Task: estimate the derived from r2SCAN and from diffusion Monte Carlo on cohesion (with LDA's fixed nodes) result for Be4SiN4 (Pmma).
Answer: DMC cohesive energy density 0.737 eV/Å³